## initially clean Cu(111) surface with F at a coverage of 6.1 × 10¹⁴ cm⁻², recoil ejection of F from the surface, PKA: outermost F with 3 F–Cu bonds to the surface, E_PKA = 4.32 eV, direction: outward normal, cell: 0.66 nm², temperature: 0 K, one trajectory
r2SCAN molecular dynamics results
greatest force pulling the F back: 2.62 eV/Å
rise of the F at the greatest force: 0.71 Å
angle of its flight from the normal (as the F comes clear): 0 degrees
kinetic energy of its lateral motion (as the F comes clear): 0.00 eV
kinetic energy of the slab (as the F comes clear): 0.08 eV
largest displacement in the slab (as the F comes clear): 0.13 Å

## pristine Ge(100) in the p(2×2) buckled-dimer reconstruction after an uptake of 3.1 HF nm⁻², recoil ejection of F from the surface, PKA: outermost F with 1 F–Ge bond to the surface, E_PKA = 5.242 eV, direction: outward normal, cell: 1.28 nm², temperature: 0 K, one trajectory
r2SCAN molecular dynamics results
greatest force pulling the F back: 3.20 eV/Å
rise of the F at the greatest force: 0.53 Å
angle of its flight from the normal (as the F comes clear): 18 degrees
kinetic energy of its lateral motion (as the F comes clear): 0.08 eV
kinetic energy of the slab (as the F comes clear): 0.11 eV
largest displacement in the slab (as the F comes clear): 0.33 Å